| formula | symmetry | case | method | remark | substitutional energy [eV] |
|---|---|---|---|---|---|
| La3FeAl3Si2 | #157 | Ge substitutional on Si (GeSi), 1 out of 6 | hybrid DFT (HSE06) | doubtful: it includes the strain energy of another functional's geometry | -0.3 |
| triclinic CaGe2O5 | - | Rh substitutional on Ge (RhGe) (site 1 of 3), 1 out of 8 | DFT (r2SCAN) | doubtful: two programs disagree under PBEsol | 3.2 |
| Ag2SnSbTe4 | #10 | Mn substitutional on Sb (MnSb), 1 out of 4 | DFT (r2SCAN) | - | -0.7 |
| CrPt4PdP | P4/mmm | Ni substituting for Pt, 1 in 16 | DFT (r2SCAN) | - | 0.2 |
| Pt4S3Se3Te2 | P1 | Sb substituting for Te (site 1 of 2), 1 in 4 | SevenNet-l3i5 (machine-learned potential) | doubtful: it includes the strain energy of another functional's geometry | 0.3 |
| chalcopyrite CuGaTe2 | - | Pt substitutional on Cu (PtCu), 1 out of 8 | DFT (PBEsol) | - | 0.6 |
| Ta7Mo | #47 | W substitutional on Ta (WTa) (site 4 of 5), 1 out of 28 | DFT (PBEsol) | - | -0.1 |
| MAX-phase Ta2GaC | - | vanadium substitutional on Ta, 1 out of 16 | MACE-MPA-0 (machine-learned potential) | - | 0.0 |
| chalcopyrite ZnGeAs2 | - | B substitutional on Ge (BGe), 1 out of 8 | TM | doubtful: it includes the strain energy of another functional's geometry | 1.0 |
| In5GaN6 | #3 | Sn substitutional on In (SnIn) (site 2 of 3), 1 out of 10 | MACE-MPA-0+D3(BJ) (machine-learned potential) | - | 0.2 |
| LaCoPdSb2 | #67 | Fe substitutional on Co (FeCo), 1 out of 6 | DFT (r2SCAN) | - | 0.9 |
| Co2NiAgAl4 | #12 | Zn substitutional on Co (ZnCo), 1 out of 8 | SevenNet-l3i5 (machine-learned potential) | doubtful: it relaxed to a cell whose proportions differ from the given one's by over 8% | 1.4 |
| Mg3NbCo8 | P3m1 | Cd substituting for Mg (next to 12 Co, 3 Mg and 1 Nb), 1 in 9 | MACE-MPA-0 (machine-learned potential) | - | 0.4 |
| Re3As7 | #229 | Sb substitutional on As (SbAs) (next to 1 As and 3 Re), 1 out of 28 | DFT (PBEsol) | - | 0.5 |
| Ta2Nb3VN6 | #187 | W substitutional on Nb (W_Nb) (site 2 of 2), 1 out of 12 | r²SCAN+SOC | - | 2.2 |
| V5CAs3 | #193 | Mo substitutional on vanadium (Mo_V) (8-fold site), 1 out of 20 | DFT (LDA) | doubtful: it includes the strain energy of another functional's geometry | 1.0 |